Calculated properties

formula & space group & functional & electron band mass [m0] \\
\hline
Br5 Er1 Tl2 & C2/c & r2SCAN+rVV10 & 0.80 \\
Co1 O12 Re2 Sr4 & R-3m & r2SCAN+U & 2.40 \\
Cr1 Mn1 O8 P2 & P2$_{1}$/m & r2SCAN+U & 3.30 \\
Ba2SrCa3Te6 & C2/m & r2SCAN+rVV10 & 0.37 \\
Ce1 Ge1 Na2 Se4 & P2/m & r2SCAN+rVV10 & 22.00 \\
K$_{2}$[B(OH)$_{3}$](C$_{2}$O$_{4}$) & Pnma & r2SCAN+rVV10 & 3.30 \\
SrMn3O(PO4)3 & P21/m & r2SCAN+U & 1.70 \\
Mn2 O8 Pa1 Ta1 & Imm2 & r2SCAN+U & 1.90 \\